When Cs₃HTe (Pm3̄m) is calculated with r2SCAN, the density is 4.26 g/cm³, the energy above competing phases is 9 meV/atom and the cohesive energy is 2.19 eV/atom.

When CsCuMgTe₂ (P2/m) is calculated with r2SCAN+rVV10, the density is 5.10 g/cm³ and the cohesive energy is 3.23 eV/atom.